Calculated properties

crystal, space group, system, theory, remark, result
the aqueous oxidation of the Ge-H bond of GeH(GeH3)2-H (a cluster model of germanium) by H2O2, -, "2 further explicit waters, etchant at 1 mol/L, one-step oxidation", PBE0-D3(BJ)/SMD//B3LYP-D4, "this method missed its lab check; the change with temperature is unreliable; B3LYP-D4 and ωB97M-V disagree, so the saddle may be misplaced; ωB97M-V's barriers for Ge and SiGe are far above those from measured etch rates", log10 of the pseudo-first-order Eyring rate constant per bond in s⁻¹ at 80 °C and 1 mol/L etchant -6.7
ZnO (space group P6_3mc) doped with 8.8×10²⁰ cm⁻³ of Ge replacing 2.08% of the Zn atoms, -, "neutral dopants in a periodic supercell, undoped r2SCAN lattice parameters, without SOC", TASK on r2SCAN geometries, not checked against measurements, calculated undoped host band gap 2.066 eV
α-Ga2O3, R-3c, "Zn on Ga's site, charge -1, no free-carrier scattering, averaged over directions", HSE06 (partly with r2SCAN force constants) + T-matrix and Boltzmann transport, the same calculation in r2SCAN missed its lab check on dopants that give free carriers; the defect's scattering is probably a little low, "lattice thermal conductivity at 300 K for a defect concentration of 1 × 10¹⁷ cm⁻³ 14.7 W/(m K); lattice component of the thermal conductivity at 300 K with 1 × 10¹⁸ defects per cm³ 14.7 W/(m K); lattice thermal conductivity κ_l (300 K, 1e19 defects/cm³) 14.7 W/(m K); κ_L at 300 K with 1 × 10²⁰ defects/cm³ 14.4 W/(m K); lattice part of the thermal conductivity at 300 K with 1 × 10²¹ defects per cm³ 12.3 W/(m K)"
orthorhombic TiSi2, #70, "native silicon interstitial, a < b < c", DFT (r2SCAN), this method missed its lab check on diffusion in compounds, "energy barrier for migration in the a direction, E_m 0.03 eV; activation energy for diffusion along a (formation + migration), stoichiometric crystal at 300 °C 2.37 eV; b-axis migration barrier 0.39 eV; E_f + E_m for diffusion along [010], stoichiometric crystal at 300 °C 2.73 eV; activation energy for migration along [001] 0.39 eV; activation energy for diffusion along c (formation + migration), stoichiometric crystal at 300 °C 2.73 eV"
wurtzite GaN, P63mc, "Cr on Ga's site, charge 0, spin 3/2, about C1 symmetry, nucleus: Ga with 4 N at 1.92 to 1.95 Å, 3.23 Å from the atom with the most spin", hybrid DFT (HSE06), the isotropic part lacks core polarization, ⁶⁹Ga A-tensor eigenvalue of least magnitude 22.9 MHz; gallium-69 hyperfine parameter along the principal axis of second-strongest coupling 24.1 MHz; ⁶⁹Ga principal hyperfine coupling constant (largest in magnitude) 27.3 MHz
gaseous SnCl3(OAc), -, name: (acetato)trichlorotin, binary-encounter-Bethe (BEB) theory on Hartree-Fock orbitals with an ωB97M-V threshold, not checked against measurements, ionization rate constant K_iz for Maxwellian electrons at T_e = 2 eV 2.1e-16 m³/s; ionization rate constant K_iz for Maxwellian electrons at T_e = 3 eV 2.3e-15 m³/s; ionization rate constant K_iz for Maxwellian electrons at T_e = 5 eV 1.9e-14 m³/s; ionization rate constant K_iz for Maxwellian electrons at T_e = 10 eV 1.1e-13 m³/s
2H-AlN, -, "substitutional yttrium impurity at the aluminum site adjacent to a vacancy on the aluminum sublattice, total magnetic moment 2 μB for q = -1 and 1 μB for q = -2, metastable configuration at q = -1", DFT (r2SCAN), such energies were too low in their lab check, "vertical transition energy for radiative electron capture, initial charge state -1 2.62 eV; vertical photoionization energy for electron emission from charge state -2 3.73 eV; vertical emission energy for radiative capture of a hole by the defect in charge state -2 1.17 eV; vertical excitation energy from the VBM to the defect level, initial charge state -1 2.28 eV"
rock-salt TiN, Fm-3m, "Zr on Ti's site next to a vacancy of Ti, in the lowest form on its migration path", DFT (r2SCAN), not checked against measurements, V_rel 2.7 Å³
Mo5SiB2, I4/mcm, r2SCAN structure, HSE06 + Boltzmann transport with a constant relaxation time, the same calculation in r2SCAN missed its lab check on Hall coefficients for a constant mean free path, "ordinary R_H (B ∥ a, B → 0, 295 K) -0.754 ×10⁻¹⁰ m³/C; 295 K low-field ordinary Hall coefficient (B along c, electrons negative, holes positive) -3.02 ×10⁻¹⁰ m³/C; ordinary R_H at 295 K (low-field limit, directional average, negative if electron-like) -1.51 ×10⁻¹⁰ m³/C"
monoclinic HfO2, -, "tantalum in an interstitial position, total magnetic moment 0 μB for q = +5 and 1 μB for q = +4", DFT (r2SCAN), the same atoms are lower as another defect; an unsure charge correction, ΔQ (+5/+4) 2.06 amu^½ Å; maximum atomic displacement between charge states +5 and +4 0.10 Å
P63mc GaN containing 2.7×10²¹ cm⁻³ of Ge_N substitutional defects (6.25% of N sites), -, "neutral dopants in a periodic supercell, undoped r2SCAN lattice parameters, without SOC", LAK on r2SCAN geometries, not checked against measurements; the valence band edge is ill-defined, calculated mean energy of the majority-spin Ge p level in the gap (above the valence band edge) 0.86 eV; calculated bottom of the majority-spin Ge p level in the gap (above the valence band edge) -0.48 eV; calculated top of the majority-spin Ge p level in the gap (above the valence band edge) 1.93 eV; electron filling of the majority-spin germanium p level in the bandgap 92 %; share on Ge of the majority-spin Ge p level in the gap 31 %
"wz-GaN with Sc on 25% of all cation sites, added plane by plane to adjacent (0001) layers", -, "no applied stress or strain, Ga36Sc12N48 cell, mono-domain", r2SCAN+rVV10, -, clamped-ion term e33^(0) -0.95 C/m2; e33 (internal-strain contribution) 1.77 C/m2; elastic constant C33 without internal-strain relaxation 389 GPa
one Al atom on suspended single-layer 1H-MoTe2 with one O substituting for Te on the upper side, -, -, RPBE on r2SCAN+rVV10 geometries, not checked against measurements, "ΔE‡ for downward passage through the sheet, relative to the landing site on the upper face 2.27 eV; penetration barrier from below, relative to the landing site 1.45 eV"
amorphous In-Zn oxide (In:Zn = 1:3), -, "O atom (bonded to 4 Zn; 3.68 Å from the defect) at interstitial H (charge +1; as a hydroxyl; nearest metals Zn at 2.5 Å, In at 2.6 Å, Zn at 2.6 Å, Zn at 2.6 Å and Zn at 2.6 Å)", DFT (r2SCAN), "not checked against measurements; a learned potential made the glass; without the cell's charged background, about 0.2 eV higher per unit of positive charge; with the core hole its sign may differ", initial-state ΔBE(O 1s) vs. the O mean in the defect-free film -0.03 eV; initial-state O 1s core-level binding energy shift relative to the same atom in the defect-free structure 0.04 eV
transition state for diffusion of B into the Al-terminated θ-CuAl2(001) surface, -, "boron coverage 1.4 nm⁻², connecting the most favorable sites on the surface and at most 2.15 Å beneath it", rev-vdW-DF2, -, frozen-host vibration frequency of the boron atom for the softer of its two modes transverse to the path 394 cm⁻¹; higher of the two B vibrational frequencies perpendicular to the path (host atoms fixed) 618 cm⁻¹
bare Ru(0001) slab, -, "reaction [C2H5S]* + Ru(EtCp)2 → EtCp* + [C2H5S]Ru(EtCp) (Ru(EtCp)2 = bis(ethylcyclopentadienyl)ruthenium) at a full inhibitor layer of ethanethiol (bound by EtSH → C2H5S* + ½ H2; 6.3 per nm²), 1.57 nm² slab cell, gas phase at 10 Pa", transition-state theory on optB88-vdW//r2SCAN+rVV10, "not checked against measurements; a structure isn't fully relaxed; an inhibitor lifts off the surface, over an unknown barrier; from a constrained structure, not a true saddle; with estimated vibrations", "lg(k/s⁻¹) for the reaction starting from the adsorbed state, 250 °C -38.1"
formation of the loosely bound complex Cu(C2H4)⁻ and a free Cl atom by DEA to CuCl(C2H4) in the gas phase, -, -, r2SCAN-D4//ωB97X-D3(BJ), not checked against measurements, 0 K thermochemical limit for the reaction 4.44 eV
splitting of an adsorbed NHNH molecule into 2 NH adspecies on Mo(321), -, -, rev-vdW-DF2, -, "stretched N–N distance of the dissociating bond in the transition state 1.77 Å; ν‡ (magnitude of the imaginary frequency, fixed slab) 537 cm⁻¹; net adsorbate charge at the transition state from Bader analysis -1.20 e; ΔZPE‡ (forward) -0.07 eV"
fcc Ir(111) / 6 atomic planes of Ta-terminated anti-CdI2-type Ta2N(0001) / fcc Ir(111) junction, -, "written from the bottom layer up, lattice-matched with 9:7:9 surface cells, strains up to 0.2%, close-packed rows misoriented by 19° at the lower interface and 19° at the upper, upper lead in the same crystal orientation as the lower", DFT (r2SCAN), an idealized interface, "lower-interface interlayer spacing, Ir–Ta2N 2.24 Å; minimum Ir-N distance at the interface between the lower Ir and the Ta2N 3.58 Å; minimum Ir-Ta distance at the interface between the lower Ir and the Ta2N 2.46 Å"
bare Al(111), -, "C atom (in C2H6N; bonded to 3 H and N; one of 2 alike) of the adsorbed product of the step SiMe3* → SiMe2* + Me* (earlier: SiMe3(NMe2) dissociates at its bond to NMe2), coverage 0.91 per nm²", r2SCAN+rVV10, the product may have lower forms, min. C-H bond distance 1.09 Å; maximum C–H bond length 1.10 Å; internuclear distance of the carbon-nitrogen bond 1.48 Å; vertical distance above the highest heavy atom of the adsorbate-free surface 3.0 Å
alpha-Rh2As, -, DFT-r2SCAN optimised crystal structure, HSE06 + Boltzmann transport with a constant mean free path, not checked against measurements, "three-axis average of the transverse orbital MR at a field-mean free path product of 100 T nm 0.28 %; three-axis average of the transverse orbital MR at a field-mean free path product of 1000 T nm 13 %; longitudinal orbital magnetoresistance Δρ/ρ at Bℓ = 100 T nm, averaged over three axes 0.078 %; longitudinal orbital magnetoresistance Δρ/ρ at Bℓ = 1000 T nm, averaged over three axes 1.9 %"
Ca/Ta co-substituted wurtzite GaN with cation-site fractions of 33.3% Ca and 16.7% Ta, -, "unstressed, one Ga24Ca16Ta8N48 SQS, +P to −P along the lowest unconstrained path located, 48 f.u. switched", HSE06 on r2SCAN+rVV10 geometries, not checked against measurements, barrier height for polarization switching 27.6 meV per formula unit
gas-phase reaction MoCl(OH)4 → Mo(OH)4 + Cl, -, -, a collision-limit estimate on CCSD(T)//PBE0-D3(BJ), not checked against measurements, "log10 k_∞ (s⁻¹), upper bound, 200 °C -17.0; log10 k_∞ (s⁻¹), upper bound, 300 °C -11.0; log10 k_∞ (s⁻¹), upper bound, 400 °C -6.8"
Cu(001)/P4mm-PbZr0.5Ti0.5O3(001)/Cu(001) junction in short circuit, -, "17 cation planes thick, ending in (Zr,Ti)O2, ordered alloy, fcc Cu strained to fit the film, abrupt single-domain model", LDA on r2SCAN+rVV10 geometries, the same calculation in HSE06 missed its lab check; a band edge may be pinned at the Fermi level, electron Schottky barrier height with polarization pointing away from the interface 1.13 eV; electron injection barrier at the electrode to which the polarization points 0.10 eV; hole barrier Φ_h at the interface with negative bound polarization charge 1.22 eV; Φ_p (P pointing toward the interface) 2.25 eV